Calculated properties

1. Y₄Ge₂SeS [P2/m]: r²SCAN interband ε2 (0.5 eV) 14, interband ε2 (0.75 eV) 12, interband ε2 (1 eV) 13, interband ε2 (1.25 eV) 13, interband ε2 (1.5 eV) 12, interband ε2 (2 eV) 9.7
2. TiTeSe [P21/m]: r2SCAN+rVV10 interband ε2 (3 eV) 9.6, interband ε2 (5 eV) 5.4
3. Tl₉YTe₆ [I4/m]: r2SCAN+rVV10 nearest neighbours (Y–Te) 3.08 Å, nearest neighbours (Tl–Te) 3.19 Å
4. imiterite (Ag₂HgS₂) [P2₁/c]: HSE computed band gap 1.46 eV
5. Ag7CuF12 [P-1]: r2SCAN+U energy above hull 26 meV/atom, density 6.15 g/cm³
6. Hf₆ZrIn [Amm2]: r²SCAN wavelength (dip in reflectance) 670 nm, reflectance (dip in reflectance) 56 %
7. CaMgGe₂O₆ [C2/c]: r²SCAN electron density of states mass 0.41 m_e, effective density of conduction states at 300 K 6.5e+18 per cm³, distance to the next conduction band 1.91 eV, hole mass 3.4 m_e, hole density of states mass 4.2 m_e, effective density of valence states at 300 K 2.1e+20 per cm³
8. YSe₂S [Cmcm]: r2SCAN+rVV10 mean Bader basin volume (Y) 14.0 Å³, mean Bader basin volume (Se) 24.1 Å³, mean Bader basin volume (S) 25.2 Å³
9. TlTaV2O8 [Pnma]: r²SCAN electron density of states mass 6.7 m_e, effective density of conduction states at 300 K 4.3e+20 per cm³, distance to the next conduction band 0.00 eV, hole mass 7.6 m_e, hole density of states mass 10 m_e, effective density of valence states at 300 K 8e+20 per cm³
10. Ti₇Br₁₆ [P2₁/c]: r2SCAN+U+rVV10 energy above hull 13 meV/atom, density 4.26 g/cm³ [observed: Ti7Br16 (orthorhombic, Pnnm): density 4.63 g/cm³ (single crystal)]
11. BaScAs [P4/nmm]: r2SCAN+rVV10 states at the Fermi level per eV per atom of its element (Ba 5d) 0.71, states at the Fermi level per eV per atom of its element (Sc 3d) 1.01, states at the Fermi level per eV per atom of its element (As 4s) 0.016, states at the Fermi level per eV per atom of its element (As 4p) 0.12
12. LaPtCuGa₅ [Imm2]: r²SCAN mean Bader basin volume (La) 22.6 Å³, mean Bader basin volume (Pt) 23.6 Å³, mean Bader basin volume (Cu) 15.5 Å³, mean Bader basin volume (Ga) 16.6 Å³